| formula | system | theory | remark | result |
|---|---|---|---|---|
| clean Mo(110) | reaction C5HF6O2* + H2 → Hhfac + H* at a full inhibitor layer of hexafluoroacetylacetone (enol) (bound by Hhfac → C5HO2F6* + ½ H2; 2.6 per nm²), 1.54 nm² cell | r2SCAN+rVV10 | this method missed its lab check on layers' densities and losses | transition-state energy relative to the adsorbed state 1.30 eV; ΔETS (vs. separated reactants) 0.81 eV; largest barrier from a minimum on the path itself 2.18 eV; energy of the adsorbed products relative to the separated reactants -0.20 eV; ΔE, separated reactants → separated products 3.07 eV; reaction energy for desorption of the gaseous product 3.27 eV |
| α-quartz SiO2(0001) with a silanol number of 9.7 OH/nm² (all geminal) | etch step (*O)2SiF2 + CF2(g) → (*O)SiF2-CF2-*O (CF2 inserting into the Si-O back bond), 1.44 nm² cell | HSE06-D3(BJ)//r2SCAN+rVV10 | r2SCAN+rVV10 missed its lab check on barriers; a higher saddle may lie on the way | ΔE‡ relative to the adsorbed reactants 1.25 eV; transition state energy ETS referenced to the free reactants 0.81 eV; reverse activation barrier 1.11 eV |
| amorphous InGaZnO4 with 6.9 OH per nm² | reaction O-H* + TiCl4 → O-TiCl3* + HCl (first ligand exchange), 1.16 nm² cell | rev-vdW-DF2//r2SCAN+rVV10 | r2SCAN+rVV10 missed its lab check on barriers; a barrierless path may exist; one patch of a glass that a learned potential made; other bonds change too | Ea (relative to the path's starting point) 1.06 eV; relative energy of the transition state (zero = separated reactants) -0.72 eV; barrier for the back reaction of the adsorbed products 0.35 eV; ΔE‡_overall, largest rise from any state to a subsequent one, desorption step included 1.06 eV |
| hydroxylated wurtzite ZnO(0001), with 5.6 bridging OH per nm² | reaction OH* + CF3COOH → O2CCF3* + H2O (surface group's replacement), 1.08 nm² cell | r2SCAN+rVV10 | not checked against measurements; no saddle was found; the polar slab has an unscreened field; the product isn't quite the equation's | Ea (relative to the path's starting point) 0.00 eV; ΔE‡_overall, largest rise from any state to a subsequent one, desorption step included 0.98 eV |
| hydrogen-passivated Si0.5Ge0.5(100)-(2×1) surface with a single H on every dimer atom | reaction Ge-H* + SiH3Me → Ge-SiH2Me* + H2 (SiH3Me = methylsilane), 1.22 nm² cell | rev-vdW-DF2//r2SCAN+rVV10 | r2SCAN+rVV10 missed its lab check on barriers; one random arrangement of the alloy | transition-state energy relative to the adsorbed state 1.74 eV; ΔETS (vs. separated reactants) 1.49 eV |
| clean Re(0001) | etch step HCl(g) → Cl (on 3 Re) + H (on 3 Re) (HCl breaking its H-Cl bond), 1.05 nm² cell | r2SCAN+rVV10 | not checked against measurements; the saddle may be that of another motion | intrinsic barrier from the adsorbed state 0.01 eV; apparent activation barrier relative to the separated reactants -0.39 eV; reverse activation barrier, Ea,rev 2.20 eV; overall energy barrier (largest energy rise from any state to any later state) 0.01 eV |
| amorphous Al2O3 with 7.2 OH per nm² | reaction C4H10O3P* + H* → BuPO3H2 at a full inhibitor layer of butylphosphonic acid (bound by BuPO3H2 + OH* → PC4H10O3* + H2O; 5.4 per nm²), 1.11 nm² cell | optB88-vdW//r2SCAN+rVV10 | r2SCAN+rVV10 missed its lab check on layers' densities and losses; a higher saddle may lie on the way; one patch of a glass that a learned potential made; the slab has a lower form | energy barrier to reaction 1.08 eV |
| a-Si3N4 slab terminated by NH2 (4.3 nm⁻²) and NH (4.3 nm⁻²) | reaction N-H* + MoCl5 → N-MoCl4* + HCl at a full inhibitor layer of 2,2,6,6-tetramethyl-3,5-heptanedione (enol) (bound by Hthd + NH2* → C11H19O2* + NH3; 1.7 per nm²), 1.16 nm² cell | HSE06-D3(BJ)//r2SCAN+rVV10 | not checked against measurements; a higher saddle may lie on the way; from a constrained structure, not a true saddle; its edge-sharing tetrahedra may be unusually reactive; its electronic state is in doubt; one patch of a glass that a learned potential made; the slab has a lower form | transition-state energy relative to the adsorbed state 1.52 eV |